[hybrid DFT (HSE06)] ordered Mg0.5Cd0.5Se in P-4m2, no. 115: theoretical band-gap energy = 2.49 eV
[hybrid DFT (HSE06)] La3CoO7 in Cmcm, no. 63: theoretical band-gap energy = 0.23 eV
[GW (G0W0 from r2SCAN)] Sr6YRh(BO3)6 in R-3, no. 148: theoretical band-gap energy = 4.90 eV
[r2SCAN+rVV10] C10H7Cl2NO in P-1: theoretical band-gap energy = 2.59 eV
[hybrid DFT (HSE06)] TlBa2YF8 in I-4m2: theoretical band-gap energy = 5.82 eV
[r2SCAN+rVV10] Sr4SiAt4 in C2/m, no. 12: theoretical band-gap energy = 0.80 eV
[hybrid DFT (HSE06)] Hg3RuO2F6 in P-3m1: theoretical band-gap energy = 2.48 eV
[r2SCAN+U] Na2MnSi2O6 in Pnnm: theoretical band-gap energy = 2.65 eV
[hybrid DFT (HSE06)] Y2TeO6 in P21/c, no. 14: theoretical band-gap energy = 5.46 eV
[DFT (r2SCAN)] Ti6SnN in R-3m, no. 166: theoretical band-gap energy = 0.00 eV
[hybrid DFT (HSE06)] MgFeRh4Zn2 in P4/mmm: theoretical band-gap energy = 0.00 eV
[r2SCAN+rVV10] ordered Cs0.5Na0.5AgCl2 in I222, no. 23: theoretical band-gap energy = 2.35 eV